Computed values

Formula	Symmetry	System	Theory	Remark	Result
Ba3GaO4F	I4/mcm	-	r2SCAN	-	harmonic mean of the directional hole effective masses 2.755 m₀
Cs2HgTe2	C2/m	-	AM05	-	harmonic mean of the directional hole effective masses 0.684 m₀
C8H6N2S6	P21/c	at 1 GPa	r2SCAN	-	harmonic mean of the directional hole effective masses 0.985 m₀
carbon dioxide-III	-	under uniaxial strain of +2.4% in the [100] direction	r2SCAN+D3(BJ)	-	harmonic mean of the directional hole effective masses 2.794 m₀; total energy per atom referenced to zero strain -0.025 meV per atom; uniaxial stress (+ tensile, − compressive) 0.370 GPa
ordered BeCd0.5Hg0.5Se2	I-42m	-	PBEsol	-	harmonic mean of the directional hole effective masses 0.228 m₀; arithmetic mean of the Voigt and Reuss shear moduli 26.52 GPa; aggregate Young's modulus Y (VRH) 69.87 GPa; elastic stiffness constant C11 83.09 GPa; elastic stiffness constant C12 49.35 GPa
Pb2CdSnS4	R3m	-	r2SCAN	-	harmonic mean of the directional hole effective masses 0.315 m₀
C6H16Al2Cl4N2	P-1	-	TASK	-	harmonic mean of the directional hole effective masses 3.483 m₀
polar orthorhombic hafnium oxide	Pca21	under uniaxial strain of -1.5% in the [001] direction	PBEsol	-	harmonic mean of the directional hole effective masses 2.015 m₀; total energy per atom referenced to zero strain 2.567 meV per atom; uniaxial stress (+ tensile, − compressive) -4.904 GPa
Pb3O4	Pbam	at 9 GPa	r2SCAN	-	harmonic mean of the directional hole effective masses 0.303 m₀
BaNa2HfSe4	I-42m	-	PBEsol	-	harmonic mean of the directional hole effective masses 0.915 m₀
Sn2SeO5	P-421c	-	LAK	doubtful	harmonic mean of the directional hole effective masses 2.327 m₀
NaCu2SbS4	I-42m	-	N12	doubtful	harmonic mean of the directional hole effective masses 0.472 m₀